α-AlF$_3$(01-12), six-coordinated site, reaction Al* + DME(g) → Al(DME)* (DME = 1,2-dimethoxyethane) at a top Al atom (originally bonded to 6 F), 1.92 nm^2 surface supercell / r2SCAN+rVV10 (remark: not checked against measurements) / ΔE$_{rxn}$ for the ligand-uptake step -2.76 eV